Br5CsMgRb2 [#71] by DFT-r2SCAN -> largest Cs–ligand distance in the first coordination shell 3.970 Å
CsI2 [#12], biaxial ε∥ = -2%, (100) plane by DFT-r2SCAN -> largest Cs–ligand distance in the first coordination shell 4.399 Å, perpendicular strain ε⊥ along the (100) normal 1.531 %
Cs2PtCl2Br2 [Pmm2], -3% biaxial strain in the (001) plane by DFT-r2SCAN -> largest Cs–ligand distance in the first coordination shell 3.685 Å, perpendicular strain ε⊥ along the (001) normal 2.285 %
Bi2Cs2O5 [#1], -2.25% [100] uniaxial strain, lateral dimensions fixed by DFT-PBEsol (remark: doubtful) -> largest Cs–ligand distance in the first coordination shell 3.618 Å
ordered Cs0.5Rb0.5AuO2 [#38] by DFT-HSE06 -> largest Cs–ligand distance in the first coordination shell 3.144 Å
As2AuCs4Cu [#12], at 6 gigapascals by DFT-r2SCAN -> largest Cs–ligand distance in the first coordination shell 4.073 Å, dilatation ΔV/V -18.29 %
Cs2Pd2PtSe4 [Fmmm] by DFT-r2SCAN -> largest Cs–ligand distance in the first coordination shell 4.353 Å
orthorhombic CsPbBr3 [Pnma], -0.8% uniaxial strain along [010] by DFT-r2SCAN -> largest Cs–ligand distance in the first coordination shell 3.938 Å, ⟨ε⊥⟩ 0.301 %
ordered CsSnCl2.5I0.5 [#38] by DFT-HSE06 -> largest Cs–ligand distance in the first coordination shell 3.946 Å
CsBeBrCl2 [Cc], -1.2% uniaxial strain along [100] by DFT-r2SCAN -> largest Cs–ligand distance in the first coordination shell 3.664 Å, ⟨ε⊥⟩ 0.156 %